Computed values

- fluorinated monoclinic ZrO2(-111) surface at a F coverage of 18.0 nm⁻², reaction Zr* + 4 F* + 3 SiH4(g) → Zr vacancy + ZrH3F(g) + 3 SiH3F(g) at a top Zr atom (originally bonded to 6 F; already out on the surface, 6.4 Å from its lattice site), restructured surface, 1.33 nm² supercell: ωB97M-V//r2SCAN+rVV10 (remark: r2SCAN+rVV10 missed its lab check on which materials etch; the surface has many rebuilt forms, and lower ones may exist; the surface is metastable, as it has a lower form) energy of the overall reaction per atom removed 5.94 eV